a-In-Ga-O (cation ratio In:Ga = 1:2), Ga atom (with a share of the trapped electrons; neighbours O at 1.88, 1.88 and 1.89 Å; nearest metal In at 2.61 Å; 3.06 Å from the defect) at interstitial H (charge -1; as a hydroxyl; nearest metals Ga at 2.3 Å, In at 2.5 Å, In at 2.5 Å, In at 2.8 Å and Ga at 3.1 Å)
functional: LAK on r2SCAN geometries
remark: such values missed their lab check; a learned potential made the glass; metals trap two of the electrons, and in HSE06 such forms are almost never as stable as charge +1; includes a lasting rearrangement of the glass
nuclear quadrupole coupling constant C_Q of ⁷¹Ga: 28.3 MHz
quadrupolar asymmetry: 0.38